r2SCAN on HSE06 geometries gives a native As interstitial (As$_{i}$) in zinc-blende GaAs [F-43m, No. 216] (q = 0, S = 1/2, approximate Cs symmetry) a N↑ − N↓ summed over all As atoms of 0.85 electrons and a N↑ − N↓ summed over all Ga atoms of 0.15 electrons.